Simulation summary

PW6B95-D3(BJ)//ωB97X-D3(BJ) predicts that the vapor-phase ligand metathesis of Rh(CH2CHCH2)(CO)2 with In(CH3)3 giving Rh(CH3)(CO)2 and In(CH2CHCH2)(CH3)2 (remark: not checked against measurements) has a reaction enthalpy at 298 K of 157.7 kJ/mol.
CCSD(T)//ωB97X-D3(BJ) gives the gas-phase ligand exchange Ti(CH3)Cl3 + SiH2Cl2 → TiHCl3 + SiHCl2CH3 (remark: not checked against measurements) a reaction enthalpy at 298 K of 4.1 kJ/mol.